{"compound": "reaction Hf(CH3)2Cp2* → Hf(CH3)Cp2* + CH3* on Hf/N-terminated HfN(100)", "method": "harmonic transition-state theory on optB88-vdW//rev-vdW-DF2", "remark": "the same calculation in rev-vdW-DF2 missed its lab check on barriers", "log10 of the reverse rate constant in s⁻¹ at 300 °C, per site at unit coverages": -0.5, "log₁₀ of the surface reaction probability per collision from the gas phase at 300 °C": -0.7}
{"compound": "elementary step Rh(hfac)* + H* → Rh* + Hhfac* on the Rh(100) surface", "system": "Hhfac: hexafluoroacetylacetone (enol), hfac: hexafluoroacetylacetonate", "method": "harmonic transition-state theory on r²SCAN+rVV10//rev-vdW-DF2", "remark": "the same calculation in rev-vdW-DF2 missed its lab check on barriers", "log10 of the reverse rate constant in s⁻¹ at 300 °C, per site at unit coverages": 4.3}